Crystal; Symmetry; System; Method; Remark; Result
Pd7Au; Fm-3m; Zn substituting for Pd (next to 2 Au and 10 Pd), 1 in 28; HSE12s; -; density of states within about 0.4 eV of the Fermi energy 0.916 states/eV per atom
In3Te4; R-3m; Li substituting for In (site 1 of 2), 1 in 12; r²SCAN; -; density of states within about 0.4 eV of the Fermi energy 0.188 states/eV per atom
Hg1 Mn1 Te2; No. 166; substitutional Ga impurity at the Hg site, 1 out of 7; DFT-LDA; -; "density of states within about 0.4 eV of the Fermi energy 0.437 states/eV per atom; spin polarization around the Fermi energy 21.06 %; total magnetization of the cell 23.75 μ_B; largest atomic spin magnetic moment 3.764 μ_B"
tau-MnAl; P4/mmm; Ge substituting for Al, 1 in 16; r2SCAN+rVV10; -; "density of states within about 0.4 eV of the Fermi energy 0.501 states/eV per atom; spin polarization around the Fermi energy -37.67 %; largest atomic spin magnetic moment 2.894 μ_B"
Au3Ag7In2; P3m1; Pb substituting for Ag (site 1 of 7), 1 in 28; r²SCAN; doubtful: the cells may differ in a second way, such as a distortion that only some of them made, so their differences needn't come from the stated change; density of states within about 0.4 eV of the Fermi energy 0.313 states/eV per atom
Au1 Ca8 Pt5; No. 82; neutral Pt monovacancy (site 1 of 2), 28 atoms/cell; r²SCAN; -; density of states within about 0.4 eV of the Fermi energy 0.407 states/eV per atom
Al1 Cr4 V1; No. 216; neutral vanadium antisite on the Cr site, 24 atoms/cell; MS0; -; density of states within about 0.4 eV of the Fermi energy 0.619 states/eV per atom
S2 Se2 V1 W1; No. 1; -; r2SCAN+SOC; -; density of states within about 0.4 eV of the Fermi energy 0.495 states/eV per atom